Within r2SCAN+rVV10, the reaction B(C2H5)3(g) → B(C2H5)2* + C2H5* (dissociative adsorption; B(C2H5)2 goes to the N atom and C2H5 to the In atom) at two bonded surface atoms (bare In and bare N) on clean InN(10-10) surface (slab model with a 1.61 nm² lateral cell) is found to have a zero-point energy correction to the activation energy from the adsorbed state of 0.01 eV, a zero-point vibrational energy (ZPVE) correction to the TS energy, relative to the separated reactants of -0.02 eV, a ΔZPE_ads before reaction of -0.03 eV and a zero-point correction to ΔE_rxn, from the separated reactants to the product of 0.00 eV.
Within r2SCAN + Boltzmann transport with a constant mean free path, orthorhombic strontium aluminum germanide (Sr3Al2Ge2) in Immm (r2SCAN-relaxed structure, a < b < c) (remark: this method missed its lab check; so anisotropic that a polycrystal's value can lie far from the mean) is found to have an apparent Hall density at T = 295 K based on the magnitude of the average RH of 2.96 ×10²² cm⁻³ and a Hall mobility at 295 K divided by the mean free path in nm of 0.476 cm2/V·s.
the gas-phase dissociative electron attachment e⁻ + SiMe2(NEt2) → SiMe(NEt2) + CH3⁻ was studied in PBE0-D3(BJ)//ωB97X-D3(BJ) (remark: not checked against measurements), where its thermochemical threshold at 0 K equals 2.24 eV.
An O atom (bonded to C; accepting an H bond from O; one of 2 alike) of intact adsorbed W(CO)6 on hydroxylated monoclinic HfO2(-111), with 2.3 terminal OH and 2.3 bridging OH per nm² (coverage 0.76 per nm²) was studied in PBEsol ΔSCF on r2SCAN+rVV10 geometries (remark: its lab check passed, but had no case like this; a bond of the surface opens), where its EB(O 1s) (adsorbate-free surface E_vac = 0, calibrated to one experimental line) equals 538.27 eV and its O 1s binding energy shift relative to the substrate peak equals 2.93 eV.
Within HISS, chlorine incorporated in place of oxygen in an amorphous In-Zn-O network (In-to-Zn ratio of 1 to 5) (O site, originally CN = 4 with r(O–Zn) = 1.94, 1.94, 2.03, 2.14 Å) (remark: a learned potential made the glass; not checked against measurements; one site in one model) is found to have an energy change on filling the oxygen vacancy from ½Cl2 (charge 0 before and +1 after, Fermi level at the conduction band edge, negative if favourable) of -2.64 eV and an energy change on filling the oxygen vacancy from ½Cl2 (charge +2 before and +1 after, Fermi level at the conduction band edge, negative if favourable) of -2.24 eV.
A C atom (bonded to 3 H and Ga; C-Ga 1.99 Å) of intact adsorbed GaMe3 on bare alpha-Al2O3 (0001) (surface concentration Γ = 0.73 nm⁻²) was studied in r2SCAN ΔSCF on r2SCAN+rVV10 geometries (remark: not checked against measurements; at best metastable, as a reacted form is lower), where its C 1s core-level shift relative to C bonded to 3 H and Ga in gas-phase GaMe3 equals 0.04 eV, its initial-state part of the C 1s shift (relative to C bonded to 3 H and Ga in gaseous GaMe3) equals 1.13 eV and its final-state (screening) part of the C 1s shift (relative to C bonded to 3 H and Ga in gaseous GaMe3) equals -1.09 eV.
Within LDA, RP-phase Ba3Zr2O7 ((001) film at 0% biaxial strain, space group Cmcm, the ideal Ruddlesden-Popper cell's axes a ≤ b) (remark: not checked against measurements; functionals give different space groups) is found to have a lattice parameter along the a axis of 4.149 Å, a b-axis length of 4.149 Å, a c-axis lattice constant of 21.458 Å, a unit-cell volume per formula unit (V/Z) of 184.72 Å3 and a mean angle subtended at a shared anion by adjacent octahedral cations of 174.6 °.
Y on the Si site in orthorhombic yttrium monosilicide in Cmcm was studied in RPBE + dilute-defect thermodynamics (remark: not checked against measurements), where its apparent defect formation energy at 300 °C, stoichiometric composition equals 4.47 eV, its effective formation energy at 300 °C with 0.2 at.% excess Si equals 6.98 eV and its effective formation energy at 300 °C with 0.2 at.% excess Y equals 0.62 eV.
an O vacancy near the interface of SiO2 on polar GaN surfaces (5.9 Å inside the a-SiO2 layer, measured from interface 2 with the N-face (000-1) of GaN, site bonded to 2 Si atoms) was studied in r2SCAN (remark: one site in one model; a metastable level in HSE06; includes a wider rearrangement of the stack; not converged with the cell's size; the same calculation in HSE06 missed its lab check), where its energy of the +2/+1 transition level relative to the valence-band edge of GaN equals 1.98 eV and its energy of the +1/0 transition level relative to the valence-band edge of GaN equals 1.29 eV.
An O atom (bonded to 4 Zn; 3.12 Å from the defect) at an O vacancy (charge 0; the missing O was bonded to 1 Ga and 3 Zn; nearest metals Zn at 1.4 Å, Zn at 1.6 Å, Zn at 2.0 Å, Ga at 2.5 Å and Zn at 2.9 Å) in In-Ga-Zn oxide (amorphous, 1:3:6 metal atomic ratio) was studied in HSE06 on r2SCAN geometries (remark: such values missed their lab check; a learned potential made the glass), where its C_Q(¹⁷O) equals 1.53 MHz.
Within r2SCAN + transition-state theory, missing oxygen atom in the amorphous Ga2O3 network (structure 4, 180 atoms per cell) (remark: a learned potential made the glass; not checked against measurements; corrected for the glass's own relaxation; a lower path may be missing) is found to have a log10 of the defect diffusion coefficient in cm²/s at 100 °C, with the Fermi level at the CBM and trapping at charge 0 of -25.0, a log10 of the defect diffusion coefficient in cm²/s at 200 °C, with the Fermi level at the CBM and trapping at charge 0 of -19.9, a log10 of the defect diffusion coefficient in cm²/s at 300 °C, with the Fermi level at the CBM and trapping at charge 0 of -16.7 and a log10 of the defect diffusion coefficient in cm²/s at 400 °C, with the Fermi level at the CBM and trapping at charge 0 of -14.4.
The band of the C-C stretch of CH bonded to two C (mixed with the bend of CH bonded to two C; skeletal bend at Si bonded to C and three O; the 3rd highest in wavenumber of 4 such; one mode per cell) at the reacting site after the step O-H* + SiPh(OMe)3 → O-SiPh(OMe)2* + MeOH on amorphous SiO2 with 4.1 OH per nm² (1.5 nm² cell) was studied in rev-vdW-DF2 (remark: one small patch, and a learned potential made the glass; the product may have lower forms), where its mean bond distance of the stretching bonds equals 1.406 Å.
Within PBEsol, tetragonal intermetallic Na3Hg2 in P42/mnm (r2SCAN-relaxed structure) is found to have a G/A (ballistic) across (001) of 0.361 ×10¹⁵ S/m², a G/A (ballistic) across (100) of 0.222 ×10¹⁵ S/m², a G/A (ballistic) across (110) of 0.226 ×10¹⁵ S/m², a G/A (ballistic) across (101) of 0.325 ×10¹⁵ S/m² and a G/A (ballistic) across (111) of 0.304 ×10¹⁵ S/m².
Within LDA, Li-In co-doped wurtzite ZnO with 4.17% Li and 4.17% In on the cation sites (σ = 0, Zn44Li2In2O48 SQS (one configuration), homogeneous P reversal, wurtzite → h-BN-like → inverted wurtzite) (remark: the same calculation in r2SCAN+rVV10 missed its lab check; real films switch at far lower fields) is found to have an intrinsic coercive field from max. dE/dP along the path, forward switching of 16.6 MV/cm and an intrinsic switching field from the maximum slope of the energy path, backward of 16.4 MV/cm.
Laves phase Bi2Cs (r2SCAN-relaxed structure) was studied in PBEsol + Boltzmann transport with a constant mean free path (remark: not checked against measurements; without dispersion, so weakly bound layers or chains may lie too far apart), where its three-axis average of the transverse orbital MR at a field-mean free path product of 100 T nm equals 3.3 %, its three-axis average of the transverse orbital MR at a field-mean free path product of 1000 T nm equals 74 %, its orbital contribution to the longitudinal magnetoresistance at Bλ = 100 T nm, averaged over x, y and z equals 2.3 % and its orbital contribution to the longitudinal magnetoresistance at Bλ = 1000 T nm, averaged over x, y and z equals 46 %.
B at a vacancy trap site in cubic rhodium in Fm-3m (equilibrium vacancies, 1 bar B2H6 + 1 bar H2, compound formation excluded) was studied in RPBE on rescaled r2SCAN geometries (remark: not checked against measurements; beyond the dilute limit, so only a formal value), where its base-10 logarithm of the solid solubility of boron at 400 °C in atoms per matrix atom equals -0.5 and its base-10 logarithm of the solid solubility of boron at 800 °C in atoms per matrix atom equals 2.1.